DFT results

| compound | symmetry | theory | calculated excess of the least direct gap over the band gap in GLLB-SC [eV] |
|---|---|---|---|
| Sc6WO12 | R-3 | GLLB-SC | 0.13 |